gas-phase dissociative electron attachment e⁻ + VO(OMe)2 → V(OMe)2⁻ + O; r²SCAN-D4//ωB97X-D3(BJ) (remark: not checked against measurements); thermochemical threshold energy at 0 K: 6.29 eV
gas-phase ion-pair formation e⁻ + Pd(acac) → Pd⁺ + acac⁻ + e⁻, acac: acetylacetonato; B2GP-PLYP-D3(BJ)//ωB97X-D3(BJ) (remark: not checked against measurements); thermochemical threshold energy at 0 K: 8.14 eV
gas-phase ion-pair formation e⁻ + Al(CH2Ph)Cl2 → AlCl2⁻ + CH2Ph⁺ + e⁻; ωB97M-V//ωB97X-D3(BJ) (remark: not checked against measurements); thermochemical threshold energy at 0 K: 7.84 eV
dissociative electron attachment to gas-phase NbFCl4 yielding NbFCl3⁻ + Cl; PBE0-D3(BJ)//ωB97X-D3(BJ) (remark: not checked against measurements); thermochemical threshold energy at 0 K: 0.77 eV
the gas-phase dissociative electron attachment e⁻ + RuH2Cl2 → RuH2Cl + Cl⁻; ωB97M-V//ωB97X-D3(BJ) (remark: not checked against measurements; a species has a lower, rearranged form); thermochemical threshold energy at 0 K: 0.03 eV
gas-phase dissociative electron attachment e⁻ + ZrCl2(NMe2) → ZrCl2⁻ + NMe2; CCSD(T)//ωB97X-D3(BJ) (remark: not checked against measurements); thermochemical threshold energy at 0 K: 2.68 eV
dipolar dissociation (DD) channel e⁻ + SO2H2 → O⁻ + [S(O)H2]⁺ + e⁻ (gas phase); CCSD(T)//ωB97X-D3(BJ) (remark: not checked against measurements); thermochemical threshold energy at 0 K: 13.02 eV
dissociative ionization of gas-phase FeBr(CO)4 by electron impact to give Fe(CO)4⁺ + Br + 2e⁻; PBE0-D3(BJ)//ωB97X-D3(BJ) (remark: not checked against measurements; a ground state's spin is unsure); thermochemical threshold energy at 0 K: 9.94 eV